r²SCAN predicts that RhNi6Li2H9 (P-3m1) has a shear modulus of 58 GPa and a Young's modulus of 152 GPa.

r²SCAN predicts that Zr2MgN3 (C2/c) has a shear modulus of 161 GPa and a Young's modulus of 389 GPa.

r²SCAN+rVV10 gives RbCuTeS3 (P213) a shear modulus of 5 GPa and a Young's modulus of 13 GPa.

r²SCAN gives In3Y7N2 (Cmmm) a shear modulus of 52 GPa and a Young's modulus of 128 GPa.

r²SCAN gives Bi2SmLi (P4/nmm) a shear modulus of 27 GPa and a Young's modulus of 67 GPa.

r²SCAN+D4 gives PtS2 (R-3m) a shear modulus of 25 GPa and a Young's modulus of 65 GPa.

r²SCAN+U gives V2MgO4 (I41/a) a shear modulus of 71 GPa and a Young's modulus of 187 GPa.

r²SCAN+rVV10 predicts that MgBr2 (P-3m1) has a shear modulus of 12 GPa and a Young's modulus of 31 GPa.

r²SCAN gives C8F (P-6m2) a shear modulus of 95 GPa and a Young's modulus of 232 GPa.

r²SCAN gives BeYSi (P63/mmc) a shear modulus of 89 GPa and a Young's modulus of 205 GPa.

r²SCAN gives V2O(PO4) (I41/amd) a shear modulus of 96 GPa and a Young's modulus of 244 GPa.

PBEsol gives Tm5Pb3Ge (P63/mcm) a shear modulus of 45 GPa and a Young's modulus of 112 GPa.

r²SCAN predicts that BeLi2GeS4 (I-42m) has a shear modulus of 27 GPa and a Young's modulus of 70 GPa.

r²SCAN gives SnLa2S5 (Pbam) a shear modulus of 38 GPa and a Young's modulus of 97 GPa.

r²SCAN gives WTaPS (Pmm2) a shear modulus of 125 GPa and a Young's modulus of 315 GPa.

r²SCAN predicts that TiCdO3 (Pnma) has a shear modulus of 98 GPa and a Young's modulus of 255 GPa. Experimentally, it has a shear modulus of 98 GPa (perovskite, isotropic aggregate value).